DFT (r2SCAN) predicts that the (010) surface plane of Ta-Ni-Pb compound TaNi$_{4}$Pb (space group Cmcm) (remark: on (010), next to Pb) has a barrier to splitting adsorbed H2S in r2SCAN of 1.46 eV, a barrier to splitting gaseous H2S in r2SCAN of 1.34 eV, an energy of H2S's fragments side by side in r2SCAN of 1.28 eV and a transition-state energy for splitting H2S in r2SCAN of 1.34 eV. DFT (r2SCAN) predicts that the (110) surface plane of Mg-Rh-Pt-Tl compound Mg$_{5}$Rh$_{2}$Pt$_{4}$Tl (space group P4/mmm) (remark: on (110), S nearest to Rh, H to Pt) has a barrier to splitting adsorbed H2S in r2SCAN of 0.04 eV and a transition-state energy for splitting H2S in r2SCAN of -0.8 eV.